{"formula": "tetragonal Co2Ni4AlGe5", "sg": "I4/mmm", "xc": "LDA+SOC", "magnetic moment [μB/atom]": 0.1}
{"formula": "orthorhombic MnInAl", "sg": "Pmmm", "xc": "GGA-PBEsol", "magnetic moment [μB/atom]": 0.0}
{"formula": "cubic Sr6AlFeO2", "sg": "Fm-3m", "case": "under uniaxial strain of -1.5% in the [111] direction, other dimensions fixed", "xc": "LDA", "magnetic moment [μB/atom]": 0.2}
{"formula": "cubic antiperovskite Mn3InN", "xc": "HSE06", "magnetic moment [μB/atom]": 2.6, "expt.": "saturation moment per atom = 0.618 μB (perovskite, ferromagnetic, per Mn atom)"}
{"formula": "trigonal W2CrSi2C5", "sg": "P3m1", "xc": "GGA-PBEsol", "magnetic moment [μB/atom]": 0.1}
{"formula": "rhombohedral SrRhCl6", "sg": "R-3m", "xc": "MS0", "magnetic moment [μB/atom]": 0.1}
{"formula": "orthorhombic Gd2MnFe2", "sg": "Immm", "xc": "PBEsol+SOC", "magnetic moment [μB/atom]": 2.6}
{"formula": "tetragonal V6Mn4CoPd", "sg": "I4/mmm", "xc": "optB88-vdW", "magnetic moment [μB/atom]": 0.3}
{"formula": "orthorhombic Cr5Pt", "sg": "Cmmm", "xc": "GGA-PBEsol", "remark": "doubtful", "magnetic moment [μB/atom]": 0.5}
{"formula": "trigonal Hf3VP4", "sg": "P3m1", "xc": "TM", "magnetic moment [μB/atom]": 0.1}
{"formula": "tetragonal TaFe2Rh", "sg": "I4/mmm", "case": "at the lattice parameters of CrFe2Rh", "xc": "vdW-DF-cx+SOC", "magnetic moment [μB/atom]": 0.3}
{"formula": "cubic CdCoNiPb", "sg": "F-43m", "xc": "r²SCAN", "magnetic moment [μB/atom]": 0.4}